[r2SCAN] VMoO5 (space group Cm), N_O (next to 1 Mo), 1/20 substitution: density of states within about 0.4 eV of the Fermi level = 0.203 states/eV per atom
[r2SCAN] Ti4InSnC2 (space group P-6m2): density of states within about 0.4 eV of the Fermi level = 0.404 states/eV per atom
[PBEsol] MgLa3Pt2AuIn2 (space group Amm2), Hg_In, 1/8 substitution: density of states within about 0.4 eV of the Fermi level = 0.640 states/eV per atom
[WC] Sn3Ge5 (space group Cm), V_Ge (q = 0) (site 2 of 5), supercell of 32 atoms: density of states within about 0.4 eV of the Fermi level = 0.194 states/eV per atom
[vdW-DF-C09] Ca8PdAu5 (space group I-4): density of states within about 0.4 eV of the Fermi level = 0.508 states/eV per atom
[r2SCAN+SOC] CaZn2GaSi (space group I-4m2), Cd_Ga, 1/5 substitution: density of states within about 0.4 eV of the Fermi level = 0.249 states/eV per atom
[r2SCAN] C14 Laves phase Na2Ba (space group P63/mmc), neutral Na vacancy (site 1 of 2), 36-atom cell: density of states within about 0.4 eV of the Fermi level = 0.825 states/eV per atom
[r2SCAN] Ti5MoCu2 (space group I4/mmm), neutral Ti vacancy (next to 4 Cu, 2 Mo and 8 Ti), 32-atom cell: density of states within about 0.4 eV of the Fermi level = 1.150 states/eV per atom